{"formula": "In₂BP₃O₁₂", "sg": "P6₃/m", "xc": "hybrid DFT (HSE06)", "calculated band gap [eV]": 6.07}
{"formula": "Li₂ZnGe", "sg": "F-43m", "xc": "HSEsol", "calculated band gap [eV]": 0.38}